DFT results

ordered In0.625Ga0.375Te0.5Se0.5 (Cm), neutral vacancy on the selenium sublattice (site 1 of 4), 48-atom cell, from the pure elements by rVV10 => defect formation energy 1.93 eV
Sn2Ge3SiN8 (Imm2), neutral Si-on-Ge antisite (4-fold site), 28-atom cell, from the pure elements by WC (remark: doubtful: it includes the strain energy of another functional's geometry) => defect formation energy -2.03 eV
La2CoGe2 (C2/m), neutral antisite cobalt on the germanium sublattice (9-fold site), 30-atom cell, from the pure elements by r²SCAN+rVV10 (remark: doubtful: it includes the strain energy of another functional's geometry) => defect formation energy 1.84 eV
Na2CdBr4 (Cmmm), neutral interstitial cadmium, 28-atom cell, from the pure elements by HSE06 hybrid DFT (remark: doubtful: it includes the strain energy of another functional's geometry) => defect formation energy 1.56 eV
La2Pd3InSn4 (P-4m2), neutral antisite indium on the tin sublattice (site 1 of 3), 30-atom cell, from the pure elements by HSE06 hybrid DFT (remark: doubtful: it includes the strain energy of another functional's geometry) => defect formation energy 0.04 eV
CdZn5SeTe5 (Cm), neutral interstitial selenium, 36-atom cell, from the pure elements by WC (remark: doubtful: it includes the strain energy of another functional's geometry) => defect formation energy 1.07 eV
TiSn3S2Se6 (P3m1), neutral antisite selenium on the sulfur sublattice (site 2 of 2), 36-atom cell, from the pure elements by r²SCAN+D3(BJ) => defect formation energy 0.20 eV
WPt4Cu3 (C2/m), neutral Pt vacancy, 32-atom cell, from the pure elements by r²SCAN+SOC (remark: doubtful: it includes the strain energy of another functional's geometry) => defect formation energy 2.24 eV
Sr2MnS2F2 (P-4m2), neutral vacancy on the strontium sublattice, 28-atom cell, from the pure elements by GGA-PBEsol => defect formation energy 6.02 eV
CuAl5 (P-6m2), neutral vacancy on the aluminum sublattice (site 2 of 3), 24-atom cell, Cu-rich by GAM => defect formation energy 2.11 eV
MgRh6Si4 (P-6m2), neutral antisite silicon on the rhodium sublattice (5-fold site), 33-atom cell, from the pure elements by GGA-PBEsol => defect formation energy 1.20 eV
AgTlS (Pnma), neutral copper interstitial, 24-atom cell, from the pure elements by r²SCAN-L (remark: doubtful: it includes the strain energy of another functional's geometry) => defect formation energy 1.15 eV
MgCdHgS3 (Cm), neutral antisite cadmium on the magnesium sublattice (site 2 of 2), 24-atom cell, from the pure elements by HSE06 hybrid DFT (remark: doubtful: it includes the strain energy of another functional's geometry) => defect formation energy 1.57 eV
ordered Hf0.5Zr0.5Zn2 (F-43m), neutral vacancy on the zirconium sublattice, 24-atom cell, from the pure elements by GGA-PBEsol => defect formation energy 1.92 eV
Ge6SSe4Te (P1), neutral Ge vacancy (site 6 of 6), 24-atom cell, from the pure elements by HSE06 hybrid DFT (remark: doubtful: it includes the strain energy of another functional's geometry) => defect formation energy 0.03 eV
Mg3LaAl8 (P3), neutral antisite magnesium on the aluminum sublattice (site 2 of 4), 36-atom cell, from the pure elements by OFR2 (remark: doubtful: it includes the strain energy of another functional's geometry) => defect formation energy 0.37 eV